First-principles data

r²SCAN+rVV10 gives LiVWS4 (space group Pmma) a G of 50 GPa and a modulus of elasticity in tension of 122 GPa.
DFT-r2SCAN gives ErHg3 (space group P63/mmc) a G of 18 GPa and a modulus of elasticity in tension of 49 GPa.